Computed values

cubic tungsten mononitride (WN) in Pm-3m, No. 221, one S atom captured by the W monovacancy, S adjacent to 3 W and 3 N, with off-site displacement of host N
functional: r2SCAN meta-GGA
shortest sulfur-tungsten distance: 2.25 Å
shortest sulfur-nitrogen distance: 2.74 Å
off-center displacement of S from the vacancy at the nearest ideal N site: 0.28 Å
distance from S to the nearest W vacancy: 1.8 Å